{"formula": "MoNi2Rh6", "sg": "C2/m, #12", "xc": "r2SCAN", "quadrupole coupling size (Ni) [MHz]": 1.18, "highest NQR line (Ni) [MHz]": 0.668}
{"formula": "Sc2ZrGa3", "sg": "Cmmm, #65", "xc": "r2SCAN", "quadrupole coupling size (Zr) [MHz]": 9.75, "highest NQR line (Zr) [MHz]": 2.72}